With ωB97M-V/C-PCM//B3LYP-D4, we obtain for the aqueous reaction H3PO4 + Al(OH)2(NHAl(OH)2(H2O))(H2O) → P(O)(OH)2(OAl(OH)2(H2O)) + Al(OH)2(NH2)(H2O) (1 molar in pure water, molecules treated as undissociated, explicit solvent omitted) (remark: checked against only a few measurements) a Δ_rG(25 °C) of -72.9 kJ/mol. Calculations on Heusler Ni2ZnGe (r2SCAN-relaxed structure) with HSE06 + Boltzmann transport with a constant mean free path (remark: the same calculation in r2SCAN missed its lab check) yield an apparent Hall density at T = 295 K based on the magnitude of the average R_H of 12.2 ×10²² cm⁻³ and a Hall mobility at 295 K normalized to a 1 nm mean free path of 0.715 cm²/(V s). Calculations on interstitial hydrogen in an m-ZrO2(010) stack contacted on both sides by TiN(001) electrodes, with an O excess of 5.5 nm⁻² (in the electrode, 3.3 Å from interface 1, 9.2×10¹³ cm⁻²) with HSE06 hybrid DFT (remark: one site in one model; only metastable here; only its sign was checked against measurements) yield an electron barrier shift (positive for an increase in effective work function) of 0.01 eV. With r²SCAN-D4/SMD//B3LYP-D4, we obtain for the aqueous cleavage of the Si-O bond of Si(OH)F2-OSiH3 (a cluster model of SiO2) by HF (3 further explicit waters, etchant at 1 mol/L, an alternative to the lowest path found, associative path) (remark: this method missed its lab check) a ΔG‡ at 25 °C (maximum rise in G from the reactants or any prior minimum) of 29.5 kJ/mol. With ωB97M-V without VV10//ωB97X-D3(BJ), we obtain for gaseous TaH (name: tantalum monohydride) (remark: a ground state's spin is unsure) a molecular dipole moment of 1.45 D. With r²SCAN on HSE06 geometries, we obtain for the Fe interstitial in diamond cubic Si (space group Fd-3m, #227) (charge 0, spin 1, about Td symmetry, nucleus: Si with 4 Si at 2.35 to 2.36 Å, 4.52 Å from the atom with the most spin, mean of 12 alike) an atomic spin population (Voronoi partitioning) of 0.003 electrons. With harmonic transition-state theory on rev-vdW-DF2, we obtain for the dissociation of adsorbed IrH(PF3)3 into adsorbed Ir(PF3)3 and H on the Al/Ir-terminated IrAl(110) surface (remark: this method missed its lab check on barriers) a log10 of the forward rate constant in s⁻¹ at 200 °C of 12.8, a log10 of the forward rate constant in s⁻¹ at 300 °C of 12.9, a log10 of the forward rate constant in s⁻¹ at 400 °C of 12.9 and a log10 of the reverse rate coefficient in s⁻¹ per surface site at 300 °C, for unit coverages of the reacting species of 10.9. With r2SCAN meta-GGA, we obtain for a stack of monoclinic HfO2(010) between Pt(111) electrodes (interface #2) (remark: one small model of the interface) a metal gate/oxide interface bond density for Pt-Hf bonds of 5.6 per nm², a mean electrode-to-oxide Pt-Hf bond length of 2.90 Å, a metal gate/oxide interface bond density for Pt-O bonds of 7.5 per nm² and a mean electrode-to-oxide Pt-O bond length of 2.07 Å. Calculations on the gas-phase dissociative ionization e⁻ + HfCp2F2 → HfCpF2⁺ + Cp + 2 e⁻ with r²SCAN-D4//ωB97X-D3(BJ) (remark: not checked against measurements) yield a thermochemical onset at 0 K of 10.63 eV. With r2SCAN meta-GGA, we obtain for oxygen interstitial (O_i) in amorphous InGaZnO4 (relative to (1/2)O2 with E_F at the CB minimum, site whose relaxed q = 0 state is a peroxy group, bonds in Å: first O to Ga 1.91 and In 2.63, second O to In 2.17 and 2.24) (remark: a learned potential made the glass; not checked against measurements, and a related check on crystals missed; a single hole may be bound too weakly; one site in one model; includes a lasting rearrangement of the glass; a lower form of another sort isn't counted) a formation energy at charge -1 of 0.10 eV. Calculations on HfCl(NH3)⁺ formation from gas-phase HfCl2(NH3) (e⁻ + HfCl2(NH3) → HfCl(NH3)⁺ + Cl + 2e⁻) with ωB97M-V//ωB97X-D3(BJ) (remark: not checked against measurements; spin-contaminated) yield a thermochemical onset at 0 K of 10.76 eV. Calculations on antipolar orthorhombic (Pbca) ZrO2 with Ti on 6.25% of the cation sites (clamped to the polar phase's (001) plane at -1% biaxial strain, in its own lowest orientation, one quasi-random Zr30Ti2O64 cell) with HSE06 on r²SCAN+rVV10 geometries (remark: not checked against measurements) yield a calculated band gap (counting any defect levels) of 4.7 eV. Calculations on H2O adsorbed on a full inhibitor layer of hexamethyldisilazane (bound by SiMe3(NHSiMe3) + H* → SiC3H9* + SiC3H11N; 2.5 per nm²) on amorphous HfO2 with 6.7×10¹⁴ OH/cm² (1.19 nm² slab cell, gas phase at 10 Pa) with transition-state theory on ωB97M-V//r²SCAN+rVV10 (remark: r2SCAN+rVV10 missed its lab check on layers' densities and losses; one patch of a glass that a learned potential made) yield a lg θ_eq for molecular adsorption at 250 °C, with no reactions considered of -3.0. Calculations on gaseous MoCl4(NCMe) (name: (acetonitrile)tetrachloromolybdenum) with B2GP-PLYP-D3(BJ)//ωB97X-D3(BJ) (remark: the singlet is spin-contaminated, so the true gap is probably about twice this) yield a singlet–triplet splitting ΔE_ST (singlet minus triplet, no ZPE) of 0.35 eV. Calculations on Cl_S point defect in unsupported puckered 2D GeS with rev-vdW-DF2 (remark: the same atoms are lower as another defect; a lower bound, as the guest's own compounds aren't counted; not checked against measurements) yield a neutral-state formation energy, Ge-rich, relative to Cl2 gas for Cl of 0.06 eV and a neutral-state formation energy, S-rich, relative to Cl2 gas for Cl of 0.53 eV. With r²SCAN+rVV10, we obtain for Ca-substituted polar orthorhombic HfO2 with Ca on 3.12% of cation sites and 1.56% of the O sites vacant to compensate it ((001)-oriented film at -3% epitaxial strain, biaxial, one Hf31CaO63 special quasirandom structure, uniform switching through the Pbcm phase, oxygen ions passing through the cation planes) (remark: this method missed its lab check; real films switch at far lower fields) an intrinsic coercive field from max. dE/dP along the path, forward switching of 21.3 MV/cm and an intrinsic switching field from the maximum slope of the energy path, backward of 20.2 MV/cm. Calculations on an extra Al atom in fluorosilicate glass (SiOF) with 7% F (Fermi level at mid-gap) with PBEsol on r²SCAN geometries (remark: not checked against measurements; the glass is a bond-switching model) yield a stable charge state q of 1 e. With PBE0-D3(BJ), we obtain for the gas-phase reaction Hf(NHMe)4 → HfH(NHMe)3 + HN=CH2 (remark: not checked against measurements) a heat of reaction at 298 K (ΔH, negative if exothermic) of 213.0 kJ/mol and a reaction entropy at 298 K and 1 bar of 158 J/(mol K). Calculations on Rh(CH3)(PF3)2* dissociation into Rh(PF3)2* and CH3* on the Al/Rh-terminated RhAl(110) surface with r²SCAN+rVV10//rev-vdW-DF2 (remark: this method puts whole depositions too far uphill) yield a ΔE of reaction with adsorbates at infinite separation of -0.69 eV. With rev-vdW-DF2, we obtain for PhEt adsorbed on Mo(321) (PhEt: ethylbenzene) a change in zero-point energy upon adsorption of -0.12 eV, a Bader net charge Q_ads of -1.09 e, a ΔΦ (after minus before adsorption) at one adsorbate per 1.11 nm² of -0.78 eV and a harmonic ν_max of the adsorbate of 3057 cm⁻¹. With rev-vdW-DF2//r²SCAN+rVV10, we obtain for the removal of one surface atom as W(g) on initially bare W(110), after adsorbing 3.5 O per nm² (0.85 nm² cell) (remark: not checked against measurements; an upper bound) a lowest-energy removal cost among the sites examined, any ligands taken off the surface of 10.26 eV. With PBEsol + Boltzmann transport with a constant mean free path, we obtain for Ti3Rh5 (space group Pbam, #55) (r2SCAN cell and atomic positions, with b > a > c) (remark: the same calculation in r2SCAN missed its lab check) an ordinary Hall effect (OHE) coefficient in a weak a-axis magnetic field at 295 K (negative for electrons) of 4.24 ×10⁻¹⁰ m³/C, an ordinary Hall effect (OHE) coefficient in a weak b-axis magnetic field at 295 K (negative for electrons) of 0.483 ×10⁻¹⁰ m³/C, a low-field ordinary Hall coefficient R_H at 295 K for B ∥ c of 4.70 ×10⁻¹⁰ m³/C and a directional mean of the ordinary Hall coefficient for ω_cτ ≪ 1 at 295 K (R_H < 0 for electrons) of 3.14 ×10⁻¹⁰ m³/C. Calculations on a Ga atom (bonded to 4 O; to 5 O without the defect; 2.49 Å from the defect) at an O vacancy (charge 0; the missing O was bonded to 1 In and 2 Ga; nearest metals In at 1.7 Å, Ga at 1.8 Å, Ga at 2.5 Å, Ga at 3.3 Å and In at 3.4 Å) in amorphous In-Ga oxide (In:Ga = 2:1) with LAK on r²SCAN geometries (remark: such values missed their lab check; a learned potential made the glass; includes a lasting rearrangement of the glass) yield a nuclear quadrupole coupling constant C_Q of ⁷¹Ga of 21.4 MHz. With PBE0-D3(BJ)/SMD//B3LYP-D4, we obtain for the aqueous reaction Si(NH2)3-N(SiH3)2 + F⁻ + NH4⁺ (Si–N cleavage, silicon nitride cluster model) (1 M pre-complexed etchant, +3 explicit H2O, associative route) (remark: this method missed its lab check) a G_rel of the reactant complex (RC) at 25 °C, with the infinitely separated reactants set to zero of 13.1 kJ/mol, a G_rel of the Si–O bond-forming, H-transfer transition state TS1 (25 °C, zero at separated reactants) of 54.7 kJ/mol, a relative free energy ΔG of the adduct IM1 at 25 °C (separated reactants taken as zero) of 5.0 kJ/mol, a ΔG(separated reactants → TS2) at 25 °C (H transfer) of 10.6 kJ/mol, a G(INT2, adduct) − G(separated reactants) at 25 °C of -18.4 kJ/mol and a free energy of the Si–F bond-forming transition state TS3 relative to the isolated reactants at 25 °C of 26.8 kJ/mol. With RPBE//rev-vdW-DF2, we obtain for the reaction Ti(NH)I* → TiI* + NH* on N/Ti-terminated TiN(100) (remark: this method puts whole depositions too far uphill) a ΔE of reaction with adsorbates at infinite separation of 2.22 eV. With transition-state theory on ωB97M-V//r²SCAN+rVV10, we obtain for the reaction O-H* + Ru(PhEt)(Et-chd) → O-Ru(PhEt)(Et-chd·H)* (Ru(PhEt)(Et-chd) = (1-ethyl-1,4-cyclohexadiene)(ethylbenzene)ruthenium) on amorphous Ta2O5 with 4.7×10¹⁴ OH/cm² (1.27 nm² slab cell, gas phase at 10 Pa) (remark: r2SCAN+rVV10 missed its lab check on sticking probabilities; a lower path may exist; a structure isn't fully relaxed; one patch of a glass that a learned potential made; the path runs on past a lower product; the product can fall back, so it assumes a further step that takes 1 s; the slab has a lower form; with estimated vibrations) a common logarithm of the net per-site reaction rate in s⁻¹ at 150 °C, competition from other reactions ignored of -6.8, a common logarithm of the net per-site reaction rate in s⁻¹ at 250 °C, competition from other reactions ignored of -6.1, a common logarithm of the net per-site reaction rate in s⁻¹ at 350 °C, competition from other reactions ignored of -7.5 and a common logarithm of the net per-site reaction rate in s⁻¹ at 450 °C, competition from other reactions ignored of -8.6. With PBEsol ΔSCF on r²SCAN+rVV10 geometries, we obtain for a C atom (bonded to H and 2 C, and to Ta of the surface; C-C 1.37 to 1.49 Å, C-surface Ta 2.78 Å; one of 2 alike) of intact adsorbed pyridine on distorted, bare (100) slab of cubic TaN (surface coverage 0.65 nm⁻²) (remark: not checked against measurements; the thin slab distorts; the surface is metastable, as it has a lower form; the slab is probably too thin, so it may be 0.4 eV off) a core-level C 1s binding-energy shift (relative to C bonded to H and 2 C in gaseous pyridine, 1.39 and 1.39 Å from its heavy neighbours, after adding the adsorbate-free surface's work function) of -2.70 eV. With r²SCAN + T-matrix and Boltzmann transport, we obtain for B-site Co in zinc-blende BAs (defect charge -1, spin moment 3 μ_B, phonon-electron scattering not included) (remark: this method missed its lab check on dopants that give free carriers; leaves out scattering by the defect's spin or reorientation) a phononic thermal conductivity at 300 K with 1 × 10¹⁷ defects per cubic centimeter of 1420 W m-1 K-1, a lattice thermal conductivity at 300 K for a defect concentration of 1 × 10¹⁸ cm⁻³ of 1190 W m-1 K-1, a 300 K lattice thermal conductivity at a defect density of 1E19 cm-3 of 559 W m-1 K-1, a phononic thermal conductivity at 300 K with 1 × 10²⁰ defects per cubic centimeter of 163 W m-1 K-1 and a κ_lat(300 K) at a defect concentration of 1×10²¹ cm⁻³ of 56.6 W m-1 K-1. Calculations on the step in which adsorbed CH2 and adsorbed O react to give adsorbed CH and adsorbed OH on Ru(10-15) with harmonic transition-state theory on rev-vdW-DF2 (remark: this method missed its lab check on barriers) yield a common logarithm of the rate constant of the forward reaction in s⁻¹ per site, at 200 °C and unit coverages of -0.1, a common logarithm of the rate constant of the forward reaction in s⁻¹ per site, at 300 °C and unit coverages of 2.3, a common logarithm of the rate constant of the forward reaction in s⁻¹ per site, at 400 °C and unit coverages of 3.9 and a log10 of the reverse rate coefficient in s⁻¹ per surface site at 300 °C, for unit coverages of the reacting species of 0.5. Calculations on the gas-phase reaction GeMe2 → GeMe + Me with a collision-limit estimate on CCSD(T)//PBE0-D3(BJ) (remark: not checked against measurements; a structure keeps a stray imaginary mode) yield a log10 of the upper limit to the high-pressure-limit rate constant (s⁻¹) at 200 °C of -11.8, a log10 of the upper limit to the high-pressure-limit rate constant (s⁻¹) at 300 °C of -6.7 and a log10 of the upper limit to the high-pressure-limit rate constant (s⁻¹) at 400 °C of -3.1. Calculations on the aqueous equilibrium [Ga(C2H8N2)(H2O)4]³⁺ ⇌ [Ga(C2H8N2)(OH)(H2O)3]²⁺ + H⁺ (ligand, in any protonation state: ethylenediamine) with LC-ωPBE-D3(BJ)/SMD//B3LYP-D4 with no outer waters and a literature proton hydration energy (remark: the same calculation in ωB97M-V/SMD missed its lab check; the method's mean absolute error on like measurements is 4.1 log units) yield an acid dissociation exponent at 25 °C of -0.4. Calculations on the gas-phase proton-transfer reaction Hf(CH3O)4 + HCl → Hf(CH3O)3Cl + CH3OH with ωB97M-V//ωB97X-D3(BJ) (remark: this method missed its lab check on transition metals' reaction enthalpies) yield a heat of reaction ΔH at 298 K of -36.2 kJ/mol, a reaction Gibbs energy Δ_rG at 100 °C and 1 bar of -43.5 kJ/mol, a reaction Gibbs energy Δ_rG at 200 °C and 1 bar of -46.4 kJ/mol, a reaction Gibbs energy Δ_rG at 300 °C and 1 bar of -49.4 kJ/mol and a reaction Gibbs energy Δ_rG at 400 °C and 1 bar of -52.4 kJ/mol.